Simulation summary

| compound | symmetry | functional | remark | energy of mixing from PbNbO3 and SrNbO3 in the Pm-3m structure [meV/atom] |
|---|---|---|---|---|
| SrPbNb$_2$O$_6$ | Fm-3m, #225 | LDA | doubtful: it includes the strain energy of another functional's geometry | -0.021 |